O₂Zr (P4₂/nmc) / HSE06 / calculated energy band gap: 5.7 eV [observed: band gap = 5.8 eV (tetragonal)]
FeRuSiZr (F-43m) / r2SCAN / stiffness matrix element C44: 98.80 GPa / Poisson's ratio (Voigt–Reuss–Hill average): 0.287 / longitudinal wave speed c_L in a polycrystal: 6.726 km/s / S-wave velocity of the polycrystalline material: 3.677 km/s / θ_D from the mean sound velocity: 507.9 K
FH₄Na₅ (R-3m), +0.5% biaxial strain in the (0001) plane / r2SCAN / harmonic mean of the directional hole effective masses: 2.361 mₑ / E(ε) − E(0): 0.160 meV per atom / mean in-plane stress (negative in compression): 0.361 GPa
HfTi7O16 (P1), -2% uniaxial strain along [001] / GW (G0W0@r²SCAN) / calculated E_g (direct): 3.842 eV
Nb11Ta (Cmmm) / r2SCAN / lattice constant c: 6.599 Å / ρ: 9.235 g cm⁻³ / average nearest-neighbor distance ⟨d_NN⟩: 2.851 Å
HfTe5 (Cmcm), +1.5% uniaxial strain along [001] / r²SCAN+D3(BJ) / E(ε) − E(0): 1.138 meV per atom / σ_uniaxial (tensile > 0): 0.787 GPa
PdNiAuIn (Pmmm) / vdW-DF2 / D(E) averaged from about 0.2 eV below to about 0.2 eV above E_F: 0.282 states/eV per atom
NdOSi (C2/m) / PBEsol (remark: not the ground state) / ⟨d⟩ from the Nd site to its 4 NNs: 2.318 Å
CoMnRu₃ (I4mm) / r2SCAN (remark: not the ground state) / calculated energy band gap: 0.0 eV
CoNiPd₂ (P-6m2) / SevenNet-l3i5 (machine-learned potential) (remark: without LO-TO splitting) / highest Γ-point phonon frequency: 247 cm^-1
Pd₄RhZn₅ (P4/mmm), +3% uniaxial strain along [001] / vdW-DF2 / volume per atom: 16 Å3/atom
CdPbBiSb (I212121) / r2SCAN / ρ: 7.085 g cm⁻³ / average nearest-neighbor distance ⟨d_NN⟩: 2.873 Å / a-axis length: 6.633 Å / lattice parameter b: 6.789 Å / lattice constant c: 13.54 Å / ⟨d⟩ from the Bi site to its 4 NNs: 2.962 Å
B₄CoFe₄Pd₃ (Amm2) / PET-OMat-S (machine-learned potential) / min. optical phonon freq. at Γ (imag. as negative): 66.83 cm^-1
CuPdTi₄ (Cmmm) / PET-OMat-S (machine-learned potential) (remark: without LO-TO splitting) / highest Γ-point phonon frequency: 296 cm^-1
MgY2Ag (P4mm) / HSE06 (remark: doubtful: it includes the strain energy of another functional's geometry) / energy difference ΔE with respect to the P4/mmm phase: 107.1 meV per atom
AlGaIn₂N₄ (Amm2), +0.5% uniaxial strain along [100] / HSE06 / volume per atom: 13 Å3/atom
Ti3Ru (P4/mmm) / r²SCAN+SOC / calculated energy band gap: 0.0 eV
As₅B₃In₅Sb₃ (R3m) / PBEsol / volume per atom: 25 Å3/atom
Cu₆Ge₅In₂Sn₃Sr₄ (Fmm2) / r2SCAN / volume per atom: 21 Å3/atom
Hg₂MgSe₅Zn₂ (C222₁) / PET-OMat-S (machine-learned potential) / min. optical phonon freq. at Γ (imag. as negative): 20.12 cm^-1
Ir₃W₂Zn (P4/mmm) / LDA / heat of formation: -0.3 eV atom⁻¹
Al₂BGaInSb₅ (Cm) / r2SCAN / calculated E_g (direct): 0.280 eV
Pd2In (Pnma) / PET-OMat-S (machine-learned potential) / volume per atom: 17 Å3/atom
bromoform (CHBr3) (P63), at 4 GPa / vdW-DF-cx / electron band mass: 6.24 mₑ